Computed values

Fe2CoPtNi2 (P4mm) (-1.6% isotropic strain within the (110) plane) was studied in r²SCAN, where its net magnetization equals 1.60 μ_B/atom.

SnPbS2 (Pm) was studied in r2SCAN+rVV10, where its E_form equals -0.64 eV per atom.

ScIn2N3 (P-3m1) was studied in PBEsol, where its single-crystal elastic constant C13 equals 100.1 GPa, its single-crystal elastic constant C33 equals 354.3 GPa, its single-crystal elastic constant C44 equals 92.18 GPa, its polycrystalline Poisson's ratio ν (Hill average) equals 0.257, its vL (polycrystal) equals 6.817 km/s and its aggregate shear-wave velocity VS equals 3.897 km/s.

Within PBEsol+D3, CsRb2TeF (P4/mmm) is found to have a volume of 34.1 Å³ per atom.

LiNbO3-type zinc metagermanate (R3c) (ε_[11-20] = -2%, uniaxial) was studied in r²SCAN, where its mean transverse strain ε_trans equals 0.627 %.

Within OFR2, LuYO4 (Cm) is found to have a hole conductivity effective mass (directional harmonic mean) of 2.095 mₑ.

Zr2WN (P63/mmc) was studied in PET-OMAD-S (machine-learned potential), where its E_form equals -0.71 eV per atom.

Within r²SCAN, ordered Sn0.25Ge0.75 (P3m1) (ε_[11-20] = -2%, uniaxial) is found to have a mean transverse strain ε_trans of 0.389 %.